Calculated properties

Crystal & Space group & Case & Method & Remark & Result \\
\hline
Al3O3N (amorphous) & - & reaction Al-O + H2O → Al-OH + H-O of one molecule with one Al-O bond, at one 1.74 Å bond picked for a low transition state, with the attacked Al bonded to 3 O and 1 N, and the leaving O to 3 Al at angles of 117° and 126° to the bond, at the transition state & r2SCAN+rVV10 & a learned potential made the glass; other bonds change too; the attacked bond doesn't fully break & imaginary frequency (rest of the glass fixed) 244 1/cm; Al···O separation of the attacked centre and the leaving atom 1.86 angstrom; interatomic distance from the attacked Al center to the O of the reacting molecule 2.10 angstrom; distance of the transferred hydrogen atom from the molecule's oxygen atom 1.18 angstrom; distance between the leaving O and the transferred H 1.21 angstrom \\
O-precovered Mo(110) (10.7 O per nm²) with adsorbed SiH3SiH2 & - & surface cell area 1.12 nm² & RPBE//rev-vdW-DF2 & the same calculation in rev-vdW-DF2 missed its lab check on clean surfaces; the layer rearranges into a higher form than its reference, and a lower one may exist; an adsorbed state may be short-lived; the layer has a lower arrangement that the search missed & formation energy w.r.t. SiH4(g) + H2(g) -0.34 eV; coverage-induced change in adsorption energy from the clean surface (positive if weaker) 1.25 eV \\
amorphous SiO2 with 4.1 Si-CH3 per nm² & - & (cyclopentadienyl)tris(dimethylamido)hafnium adsorbed, 1.45 nm² cell, gas at 10 Pa & transition-state theory on ωB97M-V//r2SCAN+rVV10 & not checked against measurements; one patch of a glass that a learned potential made; the slab may have a lower form & log10 of the equilibrium fractional coverage of the molecular (non-dissociated) precursor state at 250 °C, ignoring its reactions -7.5 \\
a single Mo adatom on Cu(100) & - & - & transition-state theory on r2SCAN+rVV10 & this method missed its lab check on barriers; the prefactor is assumed, and may be tenfold off & exchange frequency per pathway with a surface atom at 25 °C 0.00033 s⁻¹; exchange frequency per pathway with a surface atom at 100 °C 0.52 s⁻¹; exchange frequency per pathway with a surface atom at 250 °C 2300 s⁻¹; exchange frequency per pathway with a surface atom at 400 °C 240000 s⁻¹ \\
gas-phase dissociative electron attachment e⁻ + Bi(OtBu) → Bi + OtBu⁻ & - & - & PBE0-D3(BJ)//ωB97X-D3(BJ) & not checked against measurements & 0 K thermochemical limit for the reaction 0.58 eV \\
O vacancy in the vicinity of the a-In3GaZn2O8/a-Al2O3 interface & - & a-In3GaZn2O8 side, 2.3 Å from interface 1, local coordination 2 Ga + 1 Zn & TASK & one site in one model; one charge is only metastable; the glass itself may hold the carrier; includes a wider rearrangement of the stack; not converged with the cell's size; a lower structure may be missing; the same calculation in HSE06 missed its lab check & +2/+1 CTL referenced to the VBM of amorphous In3GaZn2O8 2.93 eV; +2/0 CTL referenced to the VBM of amorphous In3GaZn2O8 2.12 eV \\
Si(111), with one Cl on each top Si atom, after adsorbing 3.5 Cl per nm² & - & 1.15 nm² cell & HSE06//r2SCAN+rVV10 & a rebuilt layer, which a real surface needn't reach; r2SCAN+rVV10 missed its lab check on level shifts & ΔV_vac relative to the unmodified surface, referenced to the bulk-like potential in the slab interior 0.24 eV \\
OH-terminated amorphous TiO2 (4.1 OH nm⁻²) & - & full inhibitor layer of acetic acid (bound by AcOH + OH* → C2H3O2* + H2O), in-plane cell area 1.46 nm², areal density of 4.1 molecules/nm² & optB88-vdW//r2SCAN+rVV10 & r2SCAN+rVV10 missed its lab check on layers' densities and losses; one patch of a glass that a learned potential made & total reaction energy of the layer divided by its number of molecules -0.28 eV; energy change on re-adsorption of the most loosely bound inhibitor molecule -0.27 eV \\
O-precovered Rh(111) (7.9 O per nm²) with adsorbed H2 & - & surface cell area 1.01 nm² & rev-vdW-DF2 & this method missed its lab check on clean surfaces; it may split as it lands; it binds differently on the clean surface & coverage-induced change in adsorption energy from the clean surface (positive if weaker) 0.39 eV \\
bilayer heterojunction with a HfSe2 top layer and a polar CuInP2Se6 bottom layer & - & √3×√3 on 1×1 cells, rotated by 30°, the polar layer strained to fit, as the polar layer's dipole switches from away from HfSe2 to toward it & HSE06 on r2SCAN+rVV10 geometries & not checked against measurements & ΔVBO (HfSe2 VBM − polar-layer VBM) -0.336 eV; change in ΔE_C (E_C of HfSe2 minus E_C of the polar layer) -0.359 eV; Δ[⟨φ⟩(HfSe2 atoms) − ⟨φ⟩(polar-layer atoms)] 0.342 V \\
gas-phase reaction Hf(CF3)Cl3 → HfCl3 + CF3 & - & - & a collision-limit estimate on CCSD(T)//PBE0-D3(BJ) & not checked against measurements & upper-limit estimate of log10(k_∞ / s⁻¹) at T = 200 °C -14.0; upper-limit estimate of log10(k_∞ / s⁻¹) at T = 300 °C -8.3; upper-limit estimate of log10(k_∞ / s⁻¹) at T = 400 °C -4.3 \\
N2H4 adsorbed on Ir(111) precovered with 3.1 acac per nm² & - & 1.61 nm² cell, acac: acetylacetonate & rev-vdW-DF2 & the layer rearranges into a higher form than its reference, and a lower one may exist; the layer has a lower arrangement that the search missed; the search may have missed a lower arrangement of the layer & total net Bader charge summed over the adsorbate atoms 0.39 e; adsorption-induced work function shift Δφ 0.10 eV; highest harmonic vibrational frequency of the adsorbate 3365 1/cm \\
hexagonal WC & P-6m2, No. 187 & oxygen in an interstitial position, most favorable position, O surrounded by 3 W and 6 C atoms, with respect to O in gaseous O2 & DFT-r2SCAN & not checked against measurements & energy of solution ΔE_sol (ZPE not included) 2.02 eV; ZPE-corrected solution energy 2.11 eV \\
amorphous Al2O3 with a surface OH density of 7.2 nm⁻² & - & reacted MoF6 (split into F5MoO (with O from the slab, with no bond to the surface) and F (on Al)), θ = 0.90 nm⁻² & r2SCAN on r2SCAN+rVV10 geometries & one small patch, and a learned potential made the glass; the surface is metastable, as it has a lower form; includes a rearrangement of the slab; other products may be lower & change in vacuum level on adsorption (after minus before) 0.66 eV \\
the gas-phase reaction IrCl(CO)3 → IrCl(CO)2 + CO & - & - & a collision-limit estimate on PBE0-D3(BJ) with Lindemann falloff & not checked against measurements & log10(k_max / s⁻¹) at 300 °C in 100 Pa N2, with k_max an upper bound on the rate constant 2.1 \\
SiC (4H polytype, (0001) surface, one H bound to each top Si) & - & reaction Si-H* + BuSH → Si-SBu* + H2 (BuSH = butanethiol), 0.98 nm² supercell, gas pressure 10 Pa & transition-state theory on ωB97M-V//r2SCAN+rVV10 & not checked against measurements; on the hexagonally stacked one of this polytype's two terraces & base-10 logarithm of the product desorption rate constant in s⁻¹ at 250 °C 11.7 \\
GaAs & - & silicon substituting for gallium neighboring a vacant arsenic site, N↑ − N↓ equivalent to 1 μB at q = +1 and 0 μB at q = 0 & HISS & one charge is never the lowest (negative U) & ΔQ (+1/0) 2.89 amu^½ Å; maximum atomic displacement between charge states +1 and 0 0.31 angstrom \\
the aqueous cleavage of the Ge-Si bond of GeH2(SiH3)-SiH3 (a cluster model of SiGe) by water & - & 3 further explicit waters, in pure water, direct path with no adduct & ωB97M-V/SMD//B3LYP-D4 & this method missed its lab check; ωB97M-V's barriers for Ge and SiGe are far above those from measured etch rates & maximum Gibbs energy rise from the reactants or any minimum to a later transition state at 25 °C 194.4 kJ/mol; lg(k/s⁻¹) per bond from Eyring theory in pure H2O at 25 °C -21.3 \\
GaN, layered hexagonal, buckling suppressed by constraint, cation-site dopants Mg (16.7%) and Zr (16.7%) & - & fully relaxed, single Ga32Mg8Zr8N48 SQS & r2SCAN+rVV10 & not checked against measurements & total energy difference with respect to the wurtzite phase 229.4 meV per formula unit \\
CH3CH2CH2 adsorbed on the Si-terminated HfSi(210) surface (b < c < a) & - & - & r2SCAN+rVV10//rev-vdW-DF2 & the same calculation in rev-vdW-DF2 missed its lab check & formation energy w.r.t. CH4(g) + H2(g) 1.86 eV \\
c-BN & - & lithium in an interstitial position, minimum-energy geometry along the jump path & DFT-PBEsol & not checked against measurements & V_rel (q = +1, E_F = VBM) 5.8 Å³; relaxation volume in charge state +1 with the Fermi level at the conduction band minimum 6.3 Å³ \\
dissociative ionization of gaseous VO(NH2) to VO⁺ + NH2 + 2e⁻ by electron impact & - & - & B2GP-PLYP-D3(BJ)//ωB97X-D3(BJ) & not checked against measurements & 0 K thermochemical limit for the reaction 10.51 eV \\
amorphous InGaZnO4 with a surface OH density of 6.9 nm⁻² & - & Cl atom (in ClMoO2; bonded to Mo; accepting an H bond from O) of the adsorbed product of the step O-H* + MoO2Cl2 → O-MoO2Cl* + HCl, θ = 0.86 nm⁻² & HSE06 ΔSCF on r2SCAN+rVV10 geometries & not checked against measurements; one small patch, and a learned potential made the glass; the surface is metastable, as it has a lower form; the product may have lower forms & Cl 2p3/2 XPS chemical shift referenced to the Cl atom bonded to Mo in the free MoO2Cl2 molecule -2.13 eV \\
isolated neutral Mo–Bi atom pair & - & b = 0 trajectory on the lowest electronic state found, as a function of relative translational energy & scalar-relativistic LDA & not checked against measurements & apsis of the collision at 300 eV 0.999 angstrom; apsis of the collision at 1000 eV 0.748 angstrom; apsis of the collision at 3000 eV 0.546 angstrom \\